RuPtGa2 (P4/mmm) by PET-MAD-S 1.6 (machine-learned potential) -> mean atomic volume 14.0 A^3/atom
TiSiC2 (P-4m2) by LDA (remark: doubtful: it includes the strain energy of another functional's geometry) -> ΔHf -0.08 eV per atom
Ba2SrLa3Ca6 (I4mm), +3% biaxial strain in the (110) plane by optB88-vdW (remark: doubtful: it relaxed to a cell whose proportions differ from the given one's by over 8%) -> density of states N(E) averaged over approximately EF ± 0.4 eV 1.442 states/eV per atom, strain energy 6.427 meV atom⁻¹, average in-plane stress (tensile positive) 0.819 GPa
LaYAgZn (F-43m) by PET-MAD-S 1.6 (machine-learned potential) -> ΔHf -0.33 eV per atom
Hg2GeTe4 (I-42m) by PBEsol -> elastic constant C13 21.64 GPa, elastic constant C33 32.33 GPa, elastic constant C44 18.76 GPa, Poisson's ratio (Voigt–Reuss–Hill average) 0.293, vL (polycrystal) 2.410 km s⁻¹, aggregate shear-wave velocity VS 1.303 km s⁻¹
FeIr2 (P-3m1) by HSE06 -> density of states N(E) averaged over approximately EF ± 0.4 eV 0.683 states/eV per atom, spin polarisation in the vicinity of the Fermi level -6.64 %, maximum site-projected spin moment 3.435 Bohr magnetons
Pb3SnS4 (R-3m), P = 2 GPa by PBEsol0+SOC (remark: doubtful: the k-mesh, or the interpolation on it, may be too coarse) -> calculated min. direct gap 0.499 eV
AgAu3SnSb (Pmm2) by r2SCAN -> mean atomic volume 20.6 A^3/atom